DFT results

## gaseous RuMe(CO), name: carbonyl(methyl)ruthenium
ωB97M-V//ωB97X-D3(BJ) results
remark: a ground state's spin is unsure
energy of the relaxed anion relative to the anion at the neutral geometry: -0.31 eV

## gaseous TiEtCl, name: chloro(ethyl)titanium
ωB97M-V//ωB97X-D3(BJ) results
remark: a ground state's spin is unsure
ΔE for anion relaxation from the neutral geometry to a rearranged structure: -0.05 eV

## gaseous Mo(CO)(N2), name: carbonyl(dinitrogen)molybdenum
ωB97M-V//ωB97X-D3(BJ) results
remark: a ground state's spin is unsure; spin-contaminated
energy of the relaxed anion relative to the anion at the neutral geometry: -0.15 eV

## gaseous NiCpF, name: (cyclopentadienyl)fluoronickel
ωB97M-V//ωB97X-D3(BJ) results
energy of the relaxed anion relative to the anion at the neutral geometry: -0.21 eV

## gaseous Nb(NtBu)F, name: (tert-butylimido)fluoroniobium
ωB97M-V//ωB97X-D3(BJ) results
remark: a ground state's spin is unsure; spin-contaminated
energy of the relaxed anion relative to the anion at the neutral geometry: -0.18 eV

## gaseous NiO(OH), name: hydroxooxonickel
ωB97M-V//ωB97X-D3(BJ) results
energy of the relaxed anion relative to the anion at the neutral geometry: -0.07 eV

## gaseous SnMe(NMe2)2, name: bis(dimethylamido)(methyl)tin
ωB97M-V//ωB97X-D3(BJ) results
energy of the relaxed anion relative to the anion at the neutral geometry: -0.62 eV

## gaseous MoBr(CO)4, name: bromotetracarbonylmolybdenum
ωB97M-V//ωB97X-D3(BJ) results
energy of the relaxed anion relative to the anion at the neutral geometry: -0.33 eV

## gaseous XeF3, name: xenon trifluoride
ωB97M-V//ωB97X-D3(BJ) results
energy of the relaxed anion relative to the anion at the neutral geometry: -0.46 eV

## gaseous RhI, name: rhodium monoiodide
ωB97M-V//ωB97X-D3(BJ) results
energy of the relaxed anion relative to the anion at the neutral geometry: 0.00 eV

## gaseous PdOBr, name: bromooxopalladium
ωB97M-V//ωB97X-D3(BJ) results
energy of the relaxed anion relative to the anion at the neutral geometry: -0.07 eV

## gaseous Co(CO)(NO), name: carbonyl(nitrosyl)cobalt
ωB97M-V//ωB97X-D3(BJ) results
remark: spin-contaminated
energy of the relaxed anion relative to the anion at the neutral geometry: -0.54 eV

## gaseous MnCl(CO), name: carbonylchloromanganese
ωB97M-V//ωB97X-D3(BJ) results
remark: spin-contaminated; the ion may have a lower form
energy of the relaxed anion relative to the anion at the neutral geometry: 0.11 eV

## gaseous Co(tBu-dad), name: (1,4-di-tert-butyl-1,4-diazabutadiene)cobalt
ωB97M-V//ωB97X-D3(BJ) results
remark: a ground state's spin is unsure; not a one-electron transition, so may not be a spectrum's first strong band
energy of the relaxed anion relative to the anion at the neutral geometry: -0.26 eV

## gaseous ScMe, name: methylscandium
ωB97M-V//ωB97X-D3(BJ) results
remark: spin-contaminated
energy of the relaxed anion relative to the anion at the neutral geometry: -0.09 eV

## gaseous CCl2Br2, name: dibromodichloromethane
ωB97M-V//ωB97X-D3(BJ) results
energy of the relaxed anion relative to the anion at the neutral geometry: -1.16 eV

## gaseous RhOI, name: iodooxorhodium
ωB97M-V//ωB97X-D3(BJ) results
energy of the relaxed anion relative to the anion at the neutral geometry: -0.61 eV

## gaseous LuCl, name: lutetium monochloride
ωB97M-V//ωB97X-D3(BJ) results
remark: more diffuse functions might bind the anion more
energy of the relaxed anion relative to the anion at the neutral geometry: -0.03 eV

## gaseous PtO2, name: platinum dioxide
ωB97M-V//ωB97X-D3(BJ) results
energy of the relaxed anion relative to the anion at the neutral geometry: -0.22 eV

## gaseous CoH2, name: cobalt dihydride
ωB97M-V//ωB97X-D3(BJ) results
energy of the relaxed anion relative to the anion at the neutral geometry: 0.00 eV

## gaseous Co(MeCp)(CO), name: carbonyl(methylcyclopentadienyl)cobalt
ωB97M-V//ωB97X-D3(BJ) results
remark: spin-contaminated; an electronic state is unsure
energy of the relaxed anion relative to the anion at the neutral geometry: -0.39 eV

## gaseous Mo(NtBu)2Me, name: bis(tert-butylimido)(methyl)molybdenum
ωB97M-V//ωB97X-D3(BJ) results
remark: a ground state's spin is unsure
energy of the relaxed anion relative to the anion at the neutral geometry: -0.27 eV

## gaseous Ni(O2CH), name: (formato)nickel
ωB97M-V//ωB97X-D3(BJ) results
remark: a ground state's spin is unsure
energy of the relaxed anion relative to the anion at the neutral geometry: -0.05 eV

## gaseous BCl2(OH2), name: aquadichloroboron
ωB97M-V//ωB97X-D3(BJ) results
remark: spin-contaminated
adiabatic minus vertical energy of the anion (relaxed anion is a loose complex of fragments): -1.42 eV

## gaseous MnO, name: manganese monoxide
ωB97M-V//ωB97X-D3(BJ) results
energy of the relaxed anion relative to the anion at the neutral geometry: -0.03 eV

## gaseous CrOF4, name: tetrafluorooxochromium
ωB97M-V//ωB97X-D3(BJ) results
energy of the relaxed anion relative to the anion at the neutral geometry: -0.34 eV

## gaseous Ir(NH2)2, name: diamidoiridium
ωB97M-V//ωB97X-D3(BJ) results
energy of the relaxed anion relative to the anion at the neutral geometry: 0.01 eV

## gaseous GaI, name: gallium monoiodide
ωB97M-V//ωB97X-D3(BJ) results
energy of the relaxed anion relative to the anion at the neutral geometry: -0.18 eV

## gaseous FeO, name: iron monoxide
ωB97M-V//ωB97X-D3(BJ) results
remark: spin-contaminated
energy of the relaxed anion relative to the anion at the neutral geometry: -0.03 eV

## gaseous HfMe, name: methylhafnium
ωB97M-V//ωB97X-D3(BJ) results
remark: more diffuse functions might bind the anion more; the ion is at best metastable
energy of the relaxed anion relative to the anion at the neutral geometry: -0.02 eV

## gaseous LaO, name: lanthanum monoxide
ωB97M-V//ωB97X-D3(BJ) results
remark: the ion may have a lower form
energy of the relaxed anion relative to the anion at the neutral geometry: 0.06 eV

## gaseous CoOCl, name: chlorooxocobalt
ωB97M-V//ωB97X-D3(BJ) results
energy of the relaxed anion relative to the anion at the neutral geometry: -0.04 eV